DFT results

Sn3GeS6SeTe (Cm, #8)
functional: PBEsol
energy of mixing from Sn4S6SeTe and Ge4S6SeTe in the R3m structure: 9.064 meV/atom